DFT results

monoclinic CdNaS$_{2}$Tl (space group P2/c) | PET-MAD-S 1.6 (machine-learned potential) (remark: without LO-TO splitting) | highest zone-center phonon: 324 cm⁻¹
Ru4Rh3Co (space group Pm) | MACE-MPA-0 (machine-learned potential) (remark: without LO-TO splitting) | highest zone-center phonon: 237 cm⁻¹
Ti6CoZn (space group I4/mmm) | PET-OMat-S (machine-learned potential) (remark: without LO-TO splitting) | highest zone-center phonon: 277 cm⁻¹
triclinic C$_{26}$H$_{10}$N$_{4}$ (space group P$\bar{1}$), 4 GPa | PET-OMat-S+D3(BJ) (machine-learned potential) (remark: without LO-TO splitting) | highest zone-center phonon: 3182 cm⁻¹
SrGaSiH (space group P3m1), +2.4% biaxial strain in the (10-10) plane | PBE0 (remark: without LO-TO splitting) | highest zone-center phonon: 1126 cm⁻¹
cubic In$_{2}$PdRh (space group Fm$\bar{3}$m) | HISS (remark: without LO-TO splitting) | highest zone-center phonon: 160 cm⁻¹
tetragonal Co$_{2}$TaTi$_{5}$ (space group P$\bar{4}$m2) | PET-OMat-S (machine-learned potential) (remark: without LO-TO splitting) | highest zone-center phonon: 315 cm⁻¹
Pb2SnMgTe4 (space group C2/m) | SevenNet-l3i5 (machine-learned potential) (remark: without LO-TO splitting) | highest zone-center phonon: 167 cm⁻¹
orthorhombic AlBiSe (space group Pnma) | PET-OMat-S (machine-learned potential) (remark: without LO-TO splitting) | highest zone-center phonon: 332 cm⁻¹
cubic RuV$_{7}$ (space group Im$\bar{3}$m) | DFT (PBEsol) (remark: without LO-TO splitting) | highest zone-center phonon: 300 cm⁻¹
CoCrRhSe4 (space group Cm) | PET-OMat-S (machine-learned potential) (remark: without LO-TO splitting) | highest zone-center phonon: 249 cm⁻¹
rhombohedral CrNi$_{2}$O$_{6}$Ta (space group R3) | PET-OMat-S (machine-learned potential) (remark: without LO-TO splitting) | highest zone-center phonon: 758 cm⁻¹